First-principles data

theta-Al2O3 (space group C2/m), F on O's site next to N on O's site, charge -1, spin 1/2, on the O site with 3 Al at a mean 1.83 Å and the O site with 4 Al at a mean 1.93 Å, about C1 symmetry, nucleus: F with 2 Al at 1.82 to 1.89 Å, part of the defect, 1.82 Å from the atom with the most spin / hybrid DFT (HSE06) (remark: this charge is never the stable one; in a test radical the isotropic part was over 25% off the all-electron value) / ¹⁹F principal hyperfine coupling constant (smallest in magnitude): 937 MHz / principal value of A(¹⁹F) with the second-largest magnitude: 942 MHz / principal value of A(¹⁹F) with the largest magnitude: 1099 MHz / A_FC^core(¹⁹F): -14.3 MHz